Simulation summary

[optB88-vdW//rev-vdW-DF2] the reaction MoO2* → MoO* + O* on Mo(110) precovered with 10.7 O per nm², 1.12 nm² cell (remark: the same calculation in rev-vdW-DF2 missed its lab check on clean surfaces' barriers; the layer has a lower arrangement that the search missed; the barrier may be too high, as the path starts above the reactants' lowest state; the saddle has no imaginary mode on a rigid slab; the layer rearranges into a higher form than its reference, and a lower one may exist; the barrier may be too low, as DFT didn't follow the whole path; the clean surface's value is doubtful): transition-state energy relative to that on the clean surface, both referenced to the gas phase = 2.89 eV
[r2SCAN-D4//ωB97X-D3(BJ)] RhBr2 + O⁻ channel of DEA to gaseous RhOBr2 (remark: not checked against measurements): reaction threshold energy from thermochemistry at 0 K = 2.64 eV